Crystal  Case  Method  Remark  Mean Bader charge ⟨q_Si⟩ of its bonding partners before the recoil [e]
initially clean Si(100)-p(2×2) (asymmetric dimers) with 1.7 HCl/nm² added  recoil ejection of Cl from the surface, kick along the outward normal to the Cl atom, which has 1 Cl-Si bond to the surface and is outermost, 1.18 nm² cell at 0 K  r2SCAN  Bader's method divides the host's own bonds unreliably  0.67